Simulation summary

PBE+D3(BJ) gives La4Al3GaO12 (R-3) (remark: doubtful: it includes the strain energy of another functional's geometry) an energy of formation of -3.27 eV/atom.
LAK predicts that Au3AsS3 (R3c) (remark: doubtful: it includes the strain energy of another functional's geometry) has an energy of formation of -0.19 eV/atom.
DFT (r2SCAN) predicts that InGa3Sb4 (Pmm2) has an energy of formation of -0.22 eV/atom.
DFT (r2SCAN) predicts that Ni5Pt4Fe3 (Pmmm) has an energy of formation of -0.26 eV/atom.
PBEsol+D3(BJ) predicts that ordered Mg0.6Zn0.4O (Immm) (remark: doubtful: it includes the strain energy of another functional's geometry) has an energy of formation of -2.33 eV/atom.
PET-OMat-S (machine-learned potential) predicts that Mg2Zn2SSeTe2 (Pm) has an energy of formation of -0.81 eV/atom.
DFT-LDA predicts that GaInPAs (R3m) has an energy of formation of -0.28 eV/atom.
PET-MAD-S 1.6 (machine-learned potential) predicts that Ga5P4Sb (Imm2) has an energy of formation of -0.43 eV/atom.